- the aqueous cleavage of the Si-C bond of Si(OH)3-CH2SiH3 (a cluster model of SiC or SiCO) by HF2⁻, 6 further explicit waters, etchant at 1 mol/L, associative path: r2SCAN-D4/SMD//B3LYP-D4 (remark: this method missed its lab check; the change with temperature is unreliable) decadic logarithm of the Eyring–Polanyi rate per bond in s⁻¹ at 80 °C with etchant at 1 mol dm⁻³ -9.3
- amorphous indium gallium oxide with an atomic In:Ga ratio of 3:1, O atom (bonded to 4 In at 2.14 to 2.28 Å), pristine, quenched model 3: r2SCAN with semicore states (remark: such values missed their lab check; a learned potential made the glass; the sign means little, as η is near 1) oxygen-17 quadrupolar coupling C_Q 1.50 MHz
- amorphous oxide with a metal composition of In:Ga:Zn = 4:1:1, In atom (bonded to 5 O at 2.08 to 2.23 Å), pristine, quenched model 1: LAK on r2SCAN geometries (remark: such values missed their lab check, which had only other elements; a learned potential made the glass) C_Q(¹¹⁵In) 263 MHz
- clean W(110) surface, tetrakis(dimethylamido)zirconium adsorbed on a full inhibitor layer of (dimethylamino)trimethylsilane (bound by SiMe3(NMe2) → SiC5H14N* + ½ H2; 2.0 per nm²), 1.48 nm² supercell: transition-state theory on optB88-vdW//r2SCAN+rVV10 (remark: not checked against measurements; with estimated vibrations) log10 k_des (k_des in s⁻¹) for desorption of the intact molecule at 150 °C 9.6, log10 k_des (k_des in s⁻¹) for desorption of the intact molecule at 250 °C 11.4, log10 k_des (k_des in s⁻¹) for desorption of the intact molecule at 350 °C 12.6